DFT results

[r²SCAN+rVV10] amorphous LaAlO3, reaction La-O + HF → La-F + H-O of one molecule with one La-O bond, at one 2.59 Å bond picked as typical, with the attacked La bonded to 7 O, and the leaving O to 1 Al and 3 La at angles of 92°, 99° and 102° to the bond, in the product (remark: a learned potential made the glass; other bonds change too; the molecule falls apart with no barrier): Bader charge of the attacked La = 2.19 e, Bader charge of the leaving O = -1.47 e, Bader charge of the molecule's F = -0.82 e, Bader charge of the transferred H = 0.64 e